{"formula": "amorphous SiO2 film surface with an areal OH density of 4.1/nm²", "case": "reaction C8H11O2Si* + H2O → C8H12O3Si + H* at a full inhibitor layer of trimethoxy(phenyl)silane (bound by SiPh(OMe)3 + H* → SiC8H11O2* + CH4O; 2.1 per nm²), 1.45 nm² slab cell, gas phase at 10 Pa", "xc": "transition-state theory on ωB97M-V//r²SCAN+rVV10", "remark": "r2SCAN+rVV10 missed its lab check on layers' densities and losses; a higher saddle may lie on the way; one patch of a glass that a learned potential made; the slab has a lower form", "Arrhenius activation energy of the reaction from the adsorbed state (250 °C) [eV]": 1.65, "log10 of the rate constant of the reaction from the adsorbed state in s⁻¹ (250 °C)": -3.8, "log10 of the reverse rate constant in s⁻¹ (250 °C)": 1.3, "log10 of the reaction probability per collision (250 °C)": -14.7}
{"formula": "bare W(110)", "case": "bis(acetylacetonato)dioxomolybdenum adsorbed on a full inhibitor layer of butanethiol (bound by BuSH → C4H9S* + ½ H2; 6.1 per nm²), 1.48 nm² cell", "xc": "transition-state theory on optB88-vdW//r²SCAN+rVV10", "remark": "not checked against measurements; with estimated vibrations", "Arrhenius activation energy of molecular desorption (250 °C) [eV]": 0.78, "log10 of the rate constant of molecular desorption in s⁻¹ (150 °C)": 9.3, "log10 of the rate constant of molecular desorption in s⁻¹ (250 °C)": 11.1, "log10 of the rate constant of molecular desorption in s⁻¹ (350 °C)": 12.3}
{"formula": "bare Ru(0001)", "case": "reaction Ru(EtCp)2 → C14H17Ru* + H* (by C-H scission; Ru(EtCp)2 = bis(ethylcyclopentadienyl)ruthenium) at a full inhibitor layer of (tert-butyl)(dimethylamino)dimethylsilane (bound by SiMe2(tBu)(NMe2) → SiC8H20N* + ½ H2; 1.9 per nm²), 1.57 nm² cell", "xc": "optB88-vdW//r²SCAN+rVV10", "remark": "not checked against measurements; the inhibitors move aside, over an unknown barrier", "reaction energy (from the separated reactants to the adsorbed products) [eV]": 0.48}
{"formula": "HfO2(-111) (monoclinic, hydroxylated, terminal OH 2.3/nm², bridging OH 2.3/nm²)", "case": "reaction O-[C3H9Si]* + HfCl4 → O-HfCl3* + [C3H9Si]Cl at a full inhibitor layer of (dimethylamino)trimethylsilane (bound by SiMe3(NMe2) + H* → SiC3H9* + C2H7N; 3.1 per nm²), 1.31 nm² slab cell, gas phase at 10 Pa", "xc": "transition-state theory on HSE06-D3(BJ)//r²SCAN+rVV10", "remark": "not checked against measurements; a higher saddle may lie on the way; with estimated vibrations", "log10 of the net rate per site in s⁻¹, ignoring competing reactions (150 °C)": -24.2, "log10 of the net rate per site in s⁻¹, ignoring competing reactions (250 °C)": -19.9, "log10 of the net rate per site in s⁻¹, ignoring competing reactions (350 °C)": -16.9}